Cl-for-O substitution in amorphous In-Zn oxide with 2 In to every 1 Zn, O site, originally CN = 4 with r(Zn–O) = 2.07, 2.10 Å and r(In–O) = 2.17, 2.32 Å | HSE06 (relaxed in HSE06) (remark: a learned potential made the glass; not checked against measurements; one site in one model) | O vacancy filling energy relative to ½Cl$_{2}$ (q = +2 empty, q = +1 filled, E$_{F}$ at the CBM, negative if exothermic): -1.67 eV
substitutional Si on the Hf site at the 90° head-to-tail (011) domain wall of orthorhombic Pca2_1 Hf$_{0.5}$Zr$_{0.5}$O$_{2}$, a twin that exchanges b and c, by the operation (a,c,b), cations ordered in planes that alternate along a, charge 0, defect at (0, 0, 0) of the non-polar parent's cell, one defect per 75 Å² of wall | HSE06 on r2SCAN+rVV10 geometries (remark: not checked against measurements; the wall slides freely from some places; the wall is held partway through a step, so it depends on the defects' spacing) | defect–domain-wall binding energy (positive = attractive): 0.647 eV
Al* + TaCl$_{5}$* → AlCl* + TaCl$_{4}$* on Al-terminated Al$_{3}$Ta(110) | RPBE//rev-vdW-DF2 (remark: a lower path, on which other bonds change too, may exist) | E$_{act}$ vs. separately adsorbed reactants: 1.07 eV
bare, step-free CrB-type ScSi(110) surface with Si as the terminating layer, as-cut spacing of 0.60 Å from the top layer to the (Si) layer below, primitive surface cell | r2SCAN + Boltzmann transport (remark: this method missed its lab check on pure metals) | diffuse scattering fraction 1 - p (0 for specular scattering): 0.652 | (ρ$_{film}$ − ρ$_{0}$)·t/2 for a thick film with two identical surfaces, averaged over current directions: 17.29 μΩ cm nm | excess resistivity × film thickness per surface, thick-film limit, for current flow along [001]: 1.44 μΩ cm nm | excess resistivity × film thickness per surface, thick-film limit, for current flow along [1$\bar{1}$0]: 33.23 μΩ cm nm | pre-relaxation diffuseness 1 - p of electron scattering (0 if perfectly specular): 0.652 | surface-scattering contribution to the resistivity–thickness product per surface, thick-film limit, for fully diffuse scattering (p = 0): 26.51 μΩ cm nm
perovskite CaTiO3 with 3 La for Ca and 3 Al for Ti in 8 formula units, one quasi-random cell, stress-free, space group P1, pseudocubic axes a ≤ b ≤ c, single domain at 0 K and fixed strain | r2SCAN+rVV10 with PBEsol's Born charges and ε∞ (remark: this method missed its lab check; the perovskite cell's tilts and polarity may come from its cation order; the cell is polar, so this may be a frozen ferroelectric's response; r2SCAN+rVV10 overestimates undoped CaTiO3's permittivity) | orientationally averaged static dielectric constant: 63.7 | static dielectric constant along a: 71.2 | b-axis static k value: 77.2 | static permittivity parallel to the c axis: 42.8
ZrO$_{2}$ (polar orthorhombic, Pca2_1) co-doped with Gd on 3.12% and Sc on 3.12% of cation sites, with charge-compensating vacancies on 1.56% of the O sublattice, cell and ions relaxed to zero stress, single Zr$_{30}$GdScO$_{63}$ SQS cell | PBEsol | average clamped static dielectric constant: 26.2 | static relative permittivity ε$_{r}$ along the long axis a at constant strain: 22.3 | ε$_{b}$ at fixed strain (static): 28.2 | ε$_{cc}$(0) at fixed strain, c being the polar axis: 28.2
electron-impact ion-pair formation from gas-phase Mo(CO)2(PF3) yielding Mo(CO)2⁺ and PF3⁻ | B2GP-PLYP-D3(BJ)//ωB97X-D3(BJ) (remark: not checked against measurements) | thermodynamic threshold energy at 0 K: 10.15 eV
the gas-phase dissociation AcOtBu⁺ → (CH3)3COCO⁺ (as loosely held pieces) + CH3, parent molecule: tert-butyl acetate | ωB97M-V//ωB97X-D3(BJ) (remark: not checked against measurements) | E$_{diss}$ at 0 K: 0.06 eV
Hf$_{0.5}$Zr$_{0.5}$O$_{2}$ in space group Pca2₁ (No. 29), (111) thin film, in-plane biaxial strain +1%, one Hf$_{16}$Zr$_{16}$O$_{64}$ quasirandom supercell, homogeneous ferroelectric switching with the path passing through the tetragonal polymorph | LDA (remark: not checked against measurements) | transition-state energy for polarization switching, relative to the initial polar state: 53.4 meV per formula unit | spontaneous polarisation along c, taken as half the switched charge: 54.4 μC/cm²
a-Si$_{3}$N$_{4}$ with an areal density of 4.3 per nm² for NH$_{2}$ and 4.3 per nm² for NH, reaction [C2H3O2]* + Mo(CO)6 → [C2H3O2]Mo(CO)5* + CO at a full inhibitor layer of acetic acid (bound by AcOH + NH2* → C2H3O2* + NH3; 4.3 per nm²), less one molecule per cell,, 1.16 nm² supercell | ωB97M-V//r2SCAN+rVV10 (remark: not checked against measurements; its edge-sharing tetrahedra may be unusually reactive; one patch of a glass that a learned potential made; the slab has a lower form) | transition-state level, with the zero of energy at the separated reactants: 0.56 eV | transition-state energy relative to the adsorbed state: 1.23 eV | adsorbed-product state energy with respect to the isolated reactants: -0.10 eV | reaction energy from the separated reactants to the separated products: 0.08 eV
LiAg (I4$_{1}$/amd), r²SCAN geometry | LAK (remark: the lattice has imaginary phonons at 295 K in one or more functionals) | (ρ₀λ)_a, constant mean free path: 10.4 ×10⁻¹⁶ Ω m² | resistivity–mean free path product for transport along c, constant-λ approximation: 10.6 ×10⁻¹⁶ Ω m² | resistivity times electron mean free path (same λ for all states, from the directional mean of the conductivity): 10.5 ×10⁻¹⁶ Ω m²
gas-phase DI channel e⁻ + CHFCl → 2e⁻ + CFCl⁺ + H | B2GP-PLYP-D3(BJ)//ωB97X-D3(BJ) (remark: not checked against measurements) | thermodynamic threshold energy at 0 K: 13.26 eV
Al$_{2}$O$_{3}$(0001) (α phase, clean surface), surface O atom (bonded to 3 Al, and to Hf of the adsorbate; 0.2 Å below the adsorbate-free surface's top heavy atom; one of 2 alike) beside the adsorbed product of the step HfCl4 → HfCl3* + Cl*, adsorption density 0.73 nm⁻² | r2SCAN ΔSCF on r2SCAN+rVV10 geometries (remark: its lab check passed, but had no case like this; the product may have lower forms) | oxygen 1s ionisation energy referred to the adsorbate-free surface's vacuum level after calibration against a single measured line: 536.13 eV | O 1s chemical shift referenced to the substrate's own O 1s line: 0.79 eV | O 1s BE shift from the substrate line (initial-state part only): 0.76 eV | core-hole screening contribution to the O 1s BE shift relative to the substrate signal: 0.03 eV
CH(CH$_{2}$CH$_{3}$)CH$_{2}$CH$_{2}$CH$_{2}$CH$_{2}$CH$_{2}$ ring adsorbed on Ru(10$\bar{1}$5) | rev-vdW-DF2 (remark: this method missed its lab check) | adsorption energy, with more negative values meaning stronger binding: -1.14 eV | formation energy referenced to gas-phase CH$_{4}$ and H$_{2}$: 3.86 eV
InGaZnO4 (P2/m), Cr on Ga's site, Ga and Zn ordered in rows, charge 0, spin 3/2, about Cs symmetry, nucleus: In with 6 O at 2.16 to 2.25 Å, 3.67 Å from the atom with the most spin | HSE06 | ¹¹⁵In nuclear quadrupole coupling constant: 208 MHz | η: 0.52 | net spin within the atom's Voronoi cell: 0.002 electrons | site-projected net spin of s character (PAW sphere): 0.001 electrons | p-orbital spin population in the atom's PAW sphere: 0.001 electrons
bare TiN(100) slab, reaction Mo(PhEt)2 → C16H19Mo* + H* (by C-H scission, on the surface's metal atoms; Mo(PhEt)2 = bis(ethylbenzene)molybdenum) at a full inhibitor layer of butylphosphonic acid (bound by BuPO3H2 → PC4H10O3* + ½ H2; 5.6 per nm²), less one molecule per cell,, supercell area 1.78 nm², p$_{gas}$ = 10 Pa | transition-state theory on rev-vdW-DF2//r2SCAN+rVV10 (remark: not checked against measurements; from a constrained structure, not a true saddle; its electronic state is in doubt; with estimated vibrations) | activation energy of the reaction from the adsorbed state, from the local Arrhenius slope at 250 °C: 3.50 eV | log k (base 10, k in s⁻¹) for the surface reaction from the adsorbed state at 250 °C: -20.9